Computed values

We ran DFT-PBEsol on a freestanding sheet of molybdenum diselenide and found that its lowest optical phonon frequency at Γ (imaginary shown as negative) is 167.8 cm⁻¹.

When TiMo (Cmmm) ([100], [010] shear strain component = +3.38%) is calculated with EAM (force field) (remark: doubtful: it relaxed to a cell whose proportions differ from the given one's by over 8%), the lowest optical phonon frequency at Γ (imaginary shown as negative) is 114.7 cm⁻¹.

When YScIr4 (F-43m) is calculated with PET-OMat-S (machine-learned potential), the lowest optical phonon frequency at Γ (imaginary shown as negative) is 30.17 cm⁻¹.

When a freestanding sheet of In2TeSe (in-plane εxx = εyy = +1.5%) is calculated with PET-OMat-S (machine-learned potential), the lowest optical phonon frequency at Γ (imaginary shown as negative) is 33.78 cm⁻¹.

When CaTiO3 (P4mm) is calculated with DFT-PBE, the lowest optical phonon frequency at Γ (imaginary shown as negative) is 139.2 cm⁻¹, the average high-frequency dielectric constant is 4.807, the n∞ (orientational average) is 2.192 and the optical birefringence (extraordinary minus ordinary) is -0.162. Experimentally, CaTiO3 (Pnma) has an electronic permittivity of 6 (from n squared). Experimentally, CaTiO3 (orthorhombic, Pnma) has a refractive index of 2.33 (at 589 nm). Experimentally, CaTiO3 (perovskite, Pnma) has a size of the birefringence of 0.017 (at 589 nm).

When hafnium disulfide (P-3m1) (using the HfSe2 cell parameters) is calculated with PBE+D3(BJ), the lowest optical phonon frequency at Γ (imaginary shown as negative) is 137.5 cm⁻¹.

We ran MACE-MPA-0 (machine-learned potential) on GeSiS4 (I-4) and found that its lowest optical phonon frequency at Γ (imaginary shown as negative) is 91.41 cm⁻¹.

When Mg2AsCl (P3m1) (+2.4% (0001) biaxial strain) is calculated with r2SCAN+D3(BJ), the lowest optical phonon frequency at Γ (imaginary shown as negative) is 71.94 cm⁻¹.

When ruthenium diarsenide (Pnnm) (using the RuP2 cell parameters) is calculated with DFT-PBEsol, the lowest optical phonon frequency at Γ (imaginary shown as negative) is 135.2 cm⁻¹.

We ran MACE-MPA-0 (machine-learned potential) on Ga4SnO8 (C2/m) and found that its lowest optical phonon frequency at Γ (imaginary shown as negative) is 95.30 cm⁻¹.

We ran PET-OMAD-S (machine-learned potential) on In4Ga2AsSb5 (P3m1) and found that its lowest optical phonon frequency at Γ (imaginary shown as negative) is 23.45 cm⁻¹.

When TaWCo6 (P-6m2) is calculated with SevenNet-l3i5 (machine-learned potential), the lowest optical phonon frequency at Γ (imaginary shown as negative) is 72.85 cm⁻¹.

When GeCSe4 (Cc) is calculated with MACE-MPA-0 (machine-learned potential), the lowest optical phonon frequency at Γ (imaginary shown as negative) is 40.60 cm⁻¹.

We ran DFT-r2SCAN on lead magnesium niobate (P-3m1) and found that its lowest optical phonon frequency at Γ (imaginary shown as negative) is -104.7 cm⁻¹.

We ran PET-MAD-S 1.6 (machine-learned potential) on MgZnSe2 (P-4m2) (+0.5% (100) biaxial strain) and found that its lowest optical phonon frequency at Γ (imaginary shown as negative) is 78.93 cm⁻¹.

We ran MACE-MPA-0 (machine-learned potential) on RbCaInP2 (P-4m2) (+2.4% (001) biaxial strain) and found that its lowest optical phonon frequency at Γ (imaginary shown as negative) is 35.85 cm⁻¹.